An I atom (bonded to Si, and to Hf of the surface) of intact adsorbed SiI4 on hydroxylated (-111) surface of monoclinic HfO2 with 2.3 terminal and 2.3 bridging OH groups per nm² (coverage 0.76 per nm²) was studied in r2SCAN ΔSCF on r2SCAN+rVV10 geometries (remark: its lab check passed, but had no case like this; partly dissociated, with a bond stretched by over 18%; at best metastable, as a reacted form is lower), where its I 3d5/2 binding energy (referenced to the vacuum level of the adsorbate-free surface, calibrated to one measured line) equals 624.82 eV.